Simulation summary

ZnCd$_{2}$MgS$_{4}$(11-20) [P3m1], slab thickness = 8.0 Å / DFT (PBEsol) / IP 6.15 eV
indium(III) nitride (InN), (11-20) surface plane, slab thickness = 10.6 Å / hybrid DFT (HSE06) / IP 5.86 eV
GaSc$_{2}$N$_{3}$(010) [Immm], slab thickness = 4.5 Å / DFT (PBE) / IP 3.92 eV
A-type Y2O3 [P-3m1], (11-20) surface, 5.5 Å film / DFT (LDA) / IP 4.21 eV